Calculated properties

polar dissociation of an isolated InHF₂ molecule to InHF⁺ and F⁻ by electron impact by r2SCAN-D4//ωB97X-D3(BJ) (remark: not checked against measurements) → thermodynamic energy threshold E_thr at 0 K 9.21 eV
gas-phase dissociative ionization e⁻ + Si(NHMe) → Si + NHMe⁺ (rearranged) + 2 e⁻ by CCSD(T)//ωB97X-D3(BJ) (remark: not checked against measurements) → thermodynamic energy threshold E_thr at 0 K 10.11 eV
gas-phase ion-pair formation e⁻ + AsH2(iPr) → AsH2⁻ + iPr⁺ + e⁻ by r2SCAN-D4//ωB97X-D3(BJ) (remark: not checked against measurements) → thermodynamic energy threshold E_thr at 0 K 8.46 eV
dissociative electron attachment to gas-phase SnH₂F yielding H⁻ and SnHF by PBE0-D3(BJ)//ωB97X-D3(BJ) (remark: not checked against measurements) → thermodynamic energy threshold E_thr at 0 K 0.95 eV
gas-phase dissociative electron attachment e⁻ + ZnEtI → ZnEt⁻ + I by PBE0-D3(BJ)//ωB97X-D3(BJ) (remark: not checked against measurements) → thermodynamic energy threshold E_thr at 0 K 2.72 eV
dissociative electron attachment to gas-phase Mo(CO)₄(NH₃) producing Mo(CO)₃(NH₃)⁻ and CO by PBE0-D3(BJ)//ωB97X-D3(BJ) (remark: not checked against measurements) → thermodynamic energy threshold E_thr at 0 K 0.83 eV
the gas-phase dissociative ionization e⁻ + InH(OH2) → InH + H2O⁺ + 2 e⁻ by ωB97M-V//ωB97X-D3(BJ) (remark: not checked against measurements) → thermodynamic energy threshold E_thr at 0 K 12.74 eV
polar dissociation of an isolated ZrHCl₃ molecule to ZrHCl₂⁺ and Cl⁻ by electron impact by PBE0-D3(BJ)//ωB97X-D3(BJ) (remark: not checked against measurements) → thermodynamic energy threshold E_thr at 0 K 9.14 eV
gas-phase ion-pair formation e⁻ + InCl2(NEt2) → InCl2⁻ + NEt2⁺ (rearranged) + e⁻ by r2SCAN-D4//ωB97X-D3(BJ) (remark: not checked against measurements) → thermodynamic energy threshold E_thr at 0 K 4.16 eV
ion-pair dissociation of gaseous NbO into Nb⁺ and O⁻ by electron impact by CCSD(T)//ωB97X-D3(BJ) (remark: not checked against measurements; some of this molecule's thresholds have a large triples correction; an atom's spin-orbit lowering may be too small) → thermodynamic energy threshold E_thr at 0 K 13.12 eV
the gas-phase dissociative electron attachment e⁻ + Ta(NtBu)(NEt2)3 → Ta(NtBu)(NEt2)2⁻ + NEt2 by ωB97M-V//ωB97X-D3(BJ) (remark: not checked against measurements) → thermodynamic energy threshold E_thr at 0 K 3.48 eV
gas-phase ion-pair formation e⁻ + Si(CH2Ph)(OMe)3 → Si(OMe)3⁺ + CH2Ph⁻ + e⁻ by r2SCAN-D4//ωB97X-D3(BJ) (remark: not checked against measurements) → thermodynamic energy threshold E_thr at 0 K 8.68 eV